Computed values

hexagonal HgP2(0001) surface in P63/mmc, no. 194, terminated by half a plane of Hg, with P beneath, from the bulk band edges by hybrid DFT (HSE06) → electron affinity (EA) 4.4 eV
cubic ZrO2(111) surface, O-terminated, with Zr beneath, from the bulk band edges by hybrid DFT (HSE06) → electron affinity (EA) 2.8 eV; vs measured: ZrO2 (phase not stated): electron affinity = 2.5 eV
tetragonal ordered Ge0.75Si0.25(100) surface in P-4m2, no. 115, terminated by 2 Ge, with GeSi beneath, from the bulk band edges by hybrid DFT (HSE06) → electron affinity (EA) 4.0 eV
LuNiO3 in P21/c, (111) surface, ending in 3 O over O, from the bulk band edges by DFT (r2SCAN) → electron affinity (EA) 5.7 eV
tetragonal Al2SeS2(100) surface in I41md, no. 109, Al-terminated, with half a plane of S and Al2Se2S2 beneath, from the bulk band edges by hybrid DFT (HSE06) → electron affinity (EA) 2.8 eV
orthorhombic FeSeS(010) surface in Pmn21, no. 31, Se-terminated, with Fe beneath, from the bulk band edges by DFT (r2SCAN) → electron affinity (EA) 4.0 eV
mullite-type Al8O18B4(101) surface, terminated by 2 O, with O, half a plane of Al2O2B4, Al and 2 O beneath, from the bulk band edges by DFT (r2SCAN) → electron affinity (EA) 3.1 eV
monoclinic ordered Sc2Se0.5S2.5(100) surface in C2/m, no. 12, Sc-terminated, with 2 S beneath, from the bulk band edges by DFT (r2SCAN) → electron affinity (EA) 5.2 eV
orthorhombic Al2SiO4F2(010) surface in Pnma, no. 62, F-terminated, with AlO beneath, from the bulk band edges by hybrid DFT (HSE06) → electron affinity (EA) 2.9 eV
hexagonal AlInO3(10-10) surface in P63/mmc, no. 194, AlO2-terminated, with In2O2 beneath, from the bulk band edges by DFT (r2SCAN) → electron affinity (EA) 3.2 eV
KPO2NH in R-3, (11-20) surface, ending in K over O, from the bulk band edges by hybrid DFT (HSE06) → electron affinity (EA) -0.3 eV
tetragonal Ca2Sr2As2O(116) surface in I4/mmm, no. 139, terminated by half a plane of Ca, with As beneath, from the bulk band edges by hybrid DFT (HSE06) → electron affinity (EA) 1.6 eV
monoclinic WPO4F(110) surface in C2/c, no. 15, terminated by half a plane of W, with F beneath, from the bulk band edges by hybrid DFT (HSE06) → electron affinity (EA) 4.6 eV
trigonal Mg4Bi2O9(0001) surface in P-3c1, no. 165, Mg-terminated, with 3 O beneath, from the bulk band edges by DFT (r2SCAN) → electron affinity (EA) 4.2 eV
orthorhombic Sr2Sb2O5(100) surface in Pnma, no. 62, O-terminated, with 2 Sb beneath, from the bulk band edges by DFT (r2SCAN) → electron affinity (EA) 2.7 eV
mawbyite (PbFe2As2O10H2), (201) face, O-terminated, with 2 O beneath, from the bulk band edges by hybrid DFT (HSE06) → electron affinity (EA) 4.9 eV
monoclinic Hf3Cu2Tl2Se8(100) surface in C2/m, no. 12, Se-terminated, with Tl beneath, from the bulk band edges by hybrid DFT (HSE06) → electron affinity (EA) 4.5 eV
Sr3Pt2O6 in C2/c, (001) surface, ending in Sr over O, from the bulk band edges by DFT (r2SCAN) → electron affinity (EA) 1.6 eV
triclinic IrP3O9(01-1) surface in P-1, no. 2, O-terminated, with P beneath, from the bulk band edges by hybrid DFT (HSE06) → electron affinity (EA) 4.2 eV
rhombohedral Cr2PbRb2O8(01-12) surface in R-3m, no. 166, O-terminated, with Rb beneath, from the bulk band edges by hybrid DFT (HSE06) → electron affinity (EA) 3.2 eV
cubic SnPtTe(100) surface in P213, no. 198, SnTe-terminated, with 2 Pt beneath, from the bulk band edges by hybrid DFT (HSE06) → electron affinity (EA) 4.6 eV
monoclinic C6H15NO8(001) surface in P21, no. 4, terminated by H (out of CH), with H, N, half a plane of H, half a plane of H, H, C, C (out of CH) and H2O beneath, from the bulk band edges by r²SCAN+rVV10 → electron affinity (EA) -0.3 eV
tetragonal ErLiO2(103) surface in I41/amd, no. 141, Er-terminated, with O beneath, from the bulk band edges by DFT (r2SCAN) (remark: 4f levels left out) → electron affinity (EA) -0.8 eV
orthorhombic CuSO4(010) surface in Pnma, no. 62, terminated by half a plane of Cu, with O beneath, from the bulk band edges by hybrid DFT (HSE06) → electron affinity (EA) 5.3 eV